Computed values

amorphous InGaZnO4 of low density (5.24 g/cm³), In atom (neighbours O at 2.06, 2.07, 2.16, 2.17 and 2.25 Å; nearest metal Ga at 2.91 Å; 6.5 Å from the defect) at an O vacancy (charge +1; the missing O was bonded to 2 In and 1 Ga; nearest metals In at 2.4 Å, In at 2.5 Å, Ga at 3.1 Å, Ga at 3.1 Å and In at 3.5 Å)
functional: HSE06 on r²SCAN geometries
remark: a learned potential made the glass; this form is never the stable one in HSE06
local s spin magnetization inside the PAW sphere: 0.004 electrons
p-orbital spin population in the atom's PAW sphere: 0.002 electrons
nd↑ − nd↓ in the atom's PAW sphere: 0.000 electrons